Computed values

Crystal & Theory & d(Si_ads–Pt_surf), shortest [angstrom] & d(C–H) in the adsorbate [angstrom] & d(C–Si) in the adsorbate [angstrom] & d(Si–F) in the adsorbate [angstrom] \\
\hline
adsorbed SiFCH$_3$ on Pt(111) & rev-vdW-DF2 & 2.33 & 1.10 & 1.87 & 1.62 \\